Computed values

Within PBE0-D3(BJ)/SMD//B3LYP-D4, F⁻ attack on Si(OH)3-CH2SiH3 (a cluster representing SiC or SiCO) with Si–C cleavage in water (6 further explicit waters, etchant at 1 mol/L, associative path) (remark: this method missed its lab check) is found to have a free energy of activation ΔG_act (25 °C, max. rise from reactants or any prior minimum) of 133.5 kJ/mol and a base-10 logarithm of the per-bond Eyring rate in s⁻¹ at 25 °C and an etchant concentration of 1 mol L⁻¹ of -10.6.
Within ωB97M-V/SMD//B3LYP-D4, the aqueous cleavage of the Si-N bond of Si(OH)-NH at a corner of the cage Si4(NH)6, whose other corners bear H (a cluster model of silicon nitride) by water (helped by H3PO4) (3 further explicit waters, etchant at 1 mol/L, an alternative to the lowest path found, associative path) (remark: this method missed its lab check; ωB97M-V's Si-N barriers are far below those from measured etch rates) is found to have a free energy of activation ΔG_act (25 °C, max. rise from reactants or any prior minimum) of 29.5 kJ/mol.
neutral Si–N hydrolysis of Si(NH2)2(OH)-NH2 (Si3N4 cluster model) in water (3 further explicit waters, in pure water, associative path) was studied in DLPNO-CCSD(T)/CBS//B3LYP-D4 plus ωB97M-V/SMD solvation (remark: this method missed its lab check; ωB97M-V's Si-N barriers are far below those from measured etch rates), where its free energy of activation ΔG_act (25 °C, max. rise from reactants or any prior minimum) equals 66.7 kJ/mol and its common logarithm of the transition-state theory (TST) rate per bond per second in pure water at 25 °C equals 1.1.
Within ωB97M-V/SMD//B3LYP-D4, the reaction in which H2O2 oxidizes the Si-Si bond of the silicon model cluster Si(SiH3)3-SiH3 in water (3 further explicit waters, etchant at 1 mol/L, multistep oxidation) (remark: this method missed its lab check) is found to have a free energy of activation ΔG_act (25 °C, max. rise from reactants or any prior minimum) of 128.5 kJ/mol, a base-10 logarithm of the per-bond Eyring rate in s⁻¹ at 25 °C and an etchant concentration of 1 mol L⁻¹ of -9.7 and a log10 of the bimolecular Eyring rate constant per bond (L mol⁻¹ s⁻¹, 25 °C, dilute limit) of -9.7.
aqueous Si–H oxidation of SiH2F-H with H2O2 as the oxidant (3 further explicit waters, etchant at 1 mol/L, multistep oxidation) was studied in LC-ωPBE-D3(BJ)/SMD//B3LYP-D4 (remark: this method missed its lab check), where its free energy of activation ΔG_act (25 °C, max. rise from reactants or any prior minimum) equals 119.6 kJ/mol and its base-10 logarithm of the per-bond Eyring rate in s⁻¹ at 25 °C and an etchant concentration of 1 mol L⁻¹ equals -8.2.
neutral Si–N hydrolysis of Si(NHSiH3)2(NH2)-NHSiH3 (Si3N4 cluster model) in water (3 further explicit waters, in pure water, associative path) was studied in PBE0-D3(BJ)/SMD//B3LYP-D4 (remark: this method missed its lab check; ωB97M-V's Si-N barriers are far below those from measured etch rates), where its free energy of activation ΔG_act (25 °C, max. rise from reactants or any prior minimum) equals 80.5 kJ/mol and its common logarithm of the transition-state theory (TST) rate per bond per second in pure water at 25 °C equals -1.3.
the aqueous cleavage of the Si-N bond of Si(SiH3)(NH2)2-NHSiH3 (a cluster model of silicon-rich nitride) by HF (3 further explicit waters, etchant at 1 mol/L, associative path) was studied in PBE0-D3(BJ)/SMD//B3LYP-D4 (remark: this method missed its lab check; probably overstates the barrier, as another protonated group would leave first; ωB97M-V's Si-N barriers are far below those from measured etch rates), where its free energy of activation ΔG_act (25 °C, max. rise from reactants or any prior minimum) equals 72.2 kJ/mol and its base-10 logarithm of the per-bond Eyring rate in s⁻¹ at 25 °C and an etchant concentration of 1 mol L⁻¹ equals 0.1.
aqueous-phase scission of the yttrium–oxygen bond in Y(OH)F(H2O)-OY(OH)2(H2O) (a molecular model for Y2O3) by H3PO4 (3 further explicit waters, etchant at 1 mol/L, an alternative to the lowest path found, a path on which the metal first binds the new group) was studied in ωB97M-V/SMD//B3LYP-D4 (remark: this method missed its lab check; rough, as a constrained structure stands in for a saddle; the metal has fewer neighbors than in many solids, so may react far more easily than its film; the metal may hold too few waters; ωB97M-V's barriers on metals are below measured ones; forms with a further bridge, which can be much lower, were left out), where its free energy of activation ΔG_act (25 °C, max. rise from reactants or any prior minimum) equals 39.3 kJ/mol.
the aqueous cleavage of the Si-C bond of Si(CH3)2(OH)-CH3 (a cluster model of a low-k organosilicate) by HF2⁻ (3 further explicit waters, etchant at 1 mol/L, an alternative to the lowest path found, dissociative path) was studied in r²SCAN-D4/SMD//B3LYP-D4 (remark: this method missed its lab check; rough, as a constrained structure stands in for a saddle), where its free energy of activation ΔG_act (25 °C, max. rise from reactants or any prior minimum) equals 158.4 kJ/mol.
the reaction SiH3-OH + HF + H3O⁺ (Si–O cleavage, aq) (3 further explicit waters, etchant at 1 mol/L, its parts already together, associative path) was studied in ωB97M-V/C-PCM//B3LYP-D4 (remark: this method missed its lab check), where its free energy of activation ΔG_act (25 °C, max. rise from reactants or any prior minimum) equals 47.2 kJ/mol and its log10(k_Eyring/s⁻¹) per bond at 25 °C with 1 mol/L pre-associated etchant equals 4.5.
Within ωB97M-V/SMD//B3LYP-D4, the aqueous cleavage of the Si-O bond of Si(CH3)(OH)2-OH (a cluster model of a low-k organosilicate) by H3PO4 (3 further explicit waters, etchant at 1 mol/L, an alternative to the lowest path found, associative path) (remark: this method missed its lab check) is found to have a free energy of activation ΔG_act (25 °C, max. rise from reactants or any prior minimum) of 83.0 kJ/mol.
Within ωB97M-V/SMD//B3LYP-D4, aqueous-phase scission of the indium–oxygen bond in In(OH)2(H2O)-OIn(OH)2(H2O) (a molecular model for In2O3) by H3PO4 (3 further explicit waters, etchant at 1 mol/L, an alternative to the lowest path found, a path on which the metal first binds the new group) (remark: this method missed its lab check; the metal has fewer neighbors than in many solids, so may react far more easily than its film; the metal may hold too few waters; ωB97M-V's barriers on metals are below measured ones; forms with a further bridge, which can be much lower, were left out) is found to have a free energy of activation ΔG_act (25 °C, max. rise from reactants or any prior minimum) of 39.0 kJ/mol.
the aqueous cleavage of the Si-N bond of Si(SiH3)(NH2)2-NHSiH3 (a cluster model of silicon-rich nitride) by H3PO4 (3 further explicit waters, etchant at 1 mol/L, an alternative to the lowest path found, associative path) was studied in PBE0-D3(BJ)/SMD//B3LYP-D4 (remark: this method missed its lab check; rough, as a constrained structure stands in for a saddle; ωB97M-V's Si-N barriers are far below those from measured etch rates), where its free energy of activation ΔG_act (25 °C, max. rise from reactants or any prior minimum) equals 59.4 kJ/mol.
the aqueous oxidation of the Si-Si bond of Si(GeH3)(SiH3)(OH)-SiH3 (a cluster model of SiGe) by peracetic acid (3 further explicit waters, etchant at 1 mol/L, an alternative to the lowest path found, multistep oxidation) was studied in LC-ωPBE-D3(BJ)/SMD//B3LYP-D4 (remark: this method missed its lab check), where its free energy of activation ΔG_act (25 °C, max. rise from reactants or any prior minimum) equals 111.2 kJ/mol.
Within r²SCAN-D4/SMD//B3LYP-D4, the aqueous cleavage of the Si-C bond of Si(OH)3-CH2SiH3 (a cluster model of SiC or SiCO) by water (helped by ethylenediamine) (3 further explicit waters, etchant at 1 mol/L, an alternative to the lowest path found, associative path) (remark: this method missed its lab check) is found to have a free energy of activation ΔG_act (25 °C, max. rise from reactants or any prior minimum) of 124.7 kJ/mol.
the reaction in which HO2⁻ in water oxidizes the silicon–silicon bond of the Si model cluster SiH2(OH)-Si(SiH3)3 (3 further explicit waters, etchant at 1 mol/L, multistep oxidation) was studied in ωB97M-V/C-PCM//B3LYP-D4 (remark: this method missed its lab check), where its free energy of activation ΔG_act (25 °C, max. rise from reactants or any prior minimum) equals 30.9 kJ/mol and its base-10 logarithm of the per-bond Eyring rate in s⁻¹ at 25 °C and an etchant concentration of 1 mol L⁻¹ equals 7.4.